DFT results

compound	case	theory	remark	stable charge with the Fermi level at the VBM of amorphous Si3N4 [e]	stable charge with the Fermi level at the CBM of amorphous Si3N4 [e]
O vacancy near the interface of SiO2 on Si3N4	interface 2, depth 0.2 Å into a-SiO2, 2 silicon neighbors	HISS	one site in one model; shallow levels aren't counted; the defect moves or rebonds away from this site	2	0.00